DFT results

r2SCAN meta-GGA predicts that HfNb4Mo in Pmma has a total magnetic moment per atom of 0.00 μ_B/atom.
r2SCAN meta-GGA gives InTl3Sb2Te2Se4 in C2/m, monoclinic an ion-clamped dielectric constant of 17.20, a frequency of the lowest-lying optical mode of 32 cm^-1, an ω_max(Γ) with LO–TO splitting of 191 cm^-1, a highest principal index of refraction of 4.21 and a ⟨Z*⟩(In) of 4.69 e.
r2SCAN meta-GGA predicts that β-AgMgSb in P4/nmm, tetragonal has a B_0 of 62 GPa.
the bands' velocities (r2SCAN, with PBEsol's spin-orbit correction) predicts that Y4Sb3Te5 in P-4m2, tetragonal (spin-orbit: if heavy) has an unscreened plasma frequency (r2SCAN, spin-orbit corrected where applicable) of 4.66 eV.
DFT (PBEsol) gives Al3Au4 in Im-3m, cubic a cell volume per atom of 17.0 Å³ per atom.
r2SCAN+rVV10 gives the (331) surface of Cu3GeS4 in P-43m a surface formation energy of 0.76 J m⁻².
HSE06 hybrid DFT predicts that B2Te2O9 in Pnnn, orthorhombic has a calculated band gap E_g of 3.80 eV.
DD-r2SCANH predicts that AlOF in Pmn2_1, orthorhombic has an excess of the smallest direct bandgap over the fundamental bandgap at the DD-r2SCANH level of 0.00 eV.
r2SCAN+U gives Mn4B6O13 in I-43m, cubic (temperature: 300) a four-phonon contribution to the total scattering rate of heat-carrying phonons at 300 K (BTE, r2SCAN+U) of 6.0 % and a MFP above which phonons contribute half of κ_L at 300 K from the Boltzmann transport equation with r²SCAN+U of 147.8 nm.
r2SCAN+U gives CuCsO in I4/mmm, tetragonal (temperature: 300) a phonon thermal conductivity in the c direction at 300 K from the BTE with r2SCAN+U force constants of 1.33 W m-1 K-1.
r2SCAN meta-GGA predicts that GaZnNi3Ge in P-6m2, hexagonal has a calculated density of 7.70 g/cc, a decomposition energy (negative if stable) of 24 meV atom⁻¹, a cohesive energy of the solid of 3.98 eV/atom and a density of states at the Fermi energy of 0.46 per eV per atom.
HSE06 hybrid DFT predicts that AuAgSb2Te4 in C2/c, monoclinic has a calculated band gap E_g of 0.96 eV.
r2SCAN meta-GGA predicts that Zr9Ru in P4/m has a photon-energy span of the hyperbolic band of 0.00 eV, a CIE 1976 a,b chroma of 2, a L* colour parameter of 78, a redness (a*) of 2, a yellowness (b*) of -1 and a minimum plasma frequency over polarization directions of 3.13 eV.
r2SCAN meta-GGA gives In7As5S3 in R3m, rhombohedral a cell volume per atom of 28.3 Å³ per atom.
HSE06 hybrid DFT gives NbTiGdCaO7 in Imma, orthorhombic a calculated minimum vertical gap between the valence and conduction bands of 4.31 eV.
r2SCAN+rVV10 gives the (011) facet of SiPF7 in Pmn2_1, orthorhombic a surface formation energy of 0.10 J m⁻².